DFT results

Formula & Space group & Functional & Calculated band gap [eV] \\
\hline
C$_4$H$_8$N$_3$O$_4$P & P1, no. 1 & HSE06+D3 & 4.62 \\